First-principles data

Task: estimate the r²SCAN+rVV10 result for the etch step (*Si)2(*SiH)SiH + H(g) → (*Si)2SiH2 + *SiH• (H• breaking the Si-Si dimer bond) on (2×1)-reconstructed Si(100) carrying one H on every dimer atom (1.18 nm² surface cell).
Answer: Si-H distance of the newly formed bond in the product 1.50 Å

Q: What does r²SCAN+rVV10//rev-vdW-DF2 give for the reaction CH3CO* + O* → CH2CO* + OH* on the Ir(111) surface (remark: the same calculation in rev-vdW-DF2 missed its lab check; the barrier may be too low, as DFT didn't follow the whole path)?
A: The activation energy relative to the separately adsorbed reactants is 1.29 eV.

Q: What does rev-vdW-DF2 with HSE06 band edges give for B_N in anosovite-type Ta3N5 (Wyckoff 4c, CN = 4 (Ta), d_avg = 2.14 Å, μ_i = μ_i(elemental phase)) (remark: a lower state may be missing; an unsure finite-size correction; not checked against measurements)?
A: The formation energy with the Fermi level at midgap is 0.67 eV and the equilibrium charge state for a mid-gap Fermi level is 6 e.

Q: What does rev-vdW-DF2 give for the reaction Me-amd* → CH3CNCH3* + CH3N* on Al/Sc-terminated Al3Sc(111) (Me-amd: N,N'-dimethylacetamidinate)?
A: The d(N–C) at the transition state for the bond being cleaved is 1.80 Å, the rigid-slab imaginary frequency at the first-order saddle point, given as a positive number is 214 1/cm, the transition-state net Bader charge of the adsorbate is -2.33 e and the change in forward activation energy on including zero-point energy is -0.04 eV.

Task: estimate the r²SCAN + a Boltzmann size-effect model result for Heusler MgNi2Sn ((001) single crystal, transport along [110], fully diffuse surface scattering (p = 0)) (remark: not checked against measurements; its bulk resistivity comes from a calculation that missed its lab check).
Answer: 295 K resistivity of a square nanowire, 5 nm × 5 nm cross-section 27.0 μΩ·cm, 295 K resistivity of a square nanowire, 10 nm × 10 nm cross-section 18.0 μΩ·cm and 295 K resistivity of a square nanowire, 20 nm × 20 nm cross-section 13.3 μΩ·cm

Q: What does transition-state theory on PBE0-D3(BJ) on r²SCAN+rVV10 geometries give for one He atom in amorphous phase of Si4O5N2 (remark: not checked against measurements; a learned potential made the glass; uncertain by an order of magnitude or more; a real film may be far more permeable)?
A: The decadic logarithm of the gas permeability coefficient in mol/(m s Pa), low-concentration limit, 25 °C, median of 5 model cells is -19.7, the decadic logarithm of the gas permeability coefficient in mol/(m s Pa), low-concentration limit, 200 °C, median of 5 model cells is -17.2, the decadic logarithm of the gas permeability coefficient in mol/(m s Pa), low-concentration limit, 400 °C, median of 5 model cells is -15.9 and the decadic logarithm of the gas permeability coefficient in mol/(m s Pa), low-concentration limit, 900 °C, median of 5 model cells is -14.5.

Task: estimate the ωB97X-D3(BJ) result for the transition state of the gas-phase reaction HCl + Si(NH2)4 → NH3 + SiCl(NH2)3 (singlet path, step 1 of 2; second reactant: a molecular model of an amino group; surface modeled: silicon nitride).
Answer: r_H–Cl (bond cleaved in the reaction) 1.46 Å, Mayer bond index of the H-Cl bond that the reaction cleaves 0.68, r_Si–N (bond cleaved in the reaction) 1.78 Å, Mayer bond index of the Si-N bond that the reaction cleaves 0.96, d(H–N) for the bond formed by the reaction 1.41 Å and H-N MBO (bond formed on reaction) 0.31

Q: What does HSE06 on r²SCAN+rVV10 geometries give for layered hexagonal (held flat) GaN with Sc on 25% of the cation sites, with the dopants filling adjacent basal planes in turn (stress-free, Ga36Sc12N48 cell) (remark: not checked against measurements)?
A: The VBM relative to wurtzite, aligned at the anions is 0.49 eV and the E_CBM − E_CBM(wurtzite), aligned at the anions is -0.50 eV.

Q: What does DFT-HSE06 give for As_i in ordered Ge0.25Si0.75 in P-4m2 (alloy with an ordered atomic arrangement) (remark: a lower state may be missing; a charge may not be stable; this method missed its lab check)?
A: The transition level ε(+1/0) measured from the VBM is 0.47 eV, the transition level ε(+1/0) measured down from the CBM is 0.46 eV, the transition level ε(0/-1) measured from the VBM is 0.59 eV and the transition level ε(0/-1) measured down from the CBM is 0.33 eV.

Task: estimate the RPBE//rev-vdW-DF2 result for the reaction Ru(CH3)Cp(CO)2(g) + 8 CH3CH(CH3)OH(g) → Ru(s) + 8 CH3C(CH2)OH(g) + 2 CO(g) + 6 CH4(g) (remark: this method missed its lab check, putting depositions too far uphill).
Answer: electronic contribution to the reaction energy 3.23 eV, reaction free energy ΔG(T = 200 °C, p_i = 1 bar for each gas) -2.46 eV, reaction free energy ΔG(T = 300 °C, p_i = 1 bar for each gas) -3.50 eV and reaction free energy ΔG(T = 400 °C, p_i = 1 bar for each gas) -4.53 eV

Q: What does r²SCAN-D4//ωB97X-D3(BJ) give for the gas-phase dissociative electron attachment e⁻ + PhNHMe → Ph + NHMe⁻ (parent molecule: N-methylaniline) (remark: not checked against measurements)?
A: The minimum energy thermochemically required for the reaction at 0 K is 3.72 eV.

Task: estimate the r²SCAN+rVV10 result for a wurtzite AlN(0001) capacitor with short-circuited Ta(110) electrodes (8 cation planes thick, bcc Ta strained to fit the film, abrupt single-domain model, planes counted from the interface that the polarization points away from) (remark: not checked against measurements).
Answer: PDOS of cation plane 1 at the Fermi level 0.013 per eV per cation, PDOS of cation plane 2 at the Fermi level 0.00085 per eV per cation, PDOS of cation plane 3 at the Fermi level 9.2e-05 per eV per cation, PDOS of cation plane 4 at the Fermi level 1.5e-05 per eV per cation, PDOS of cation plane 5 at the Fermi level 5e-05 per eV per cation and PDOS of cation plane 6 at the Fermi level 0.00038 per eV per cation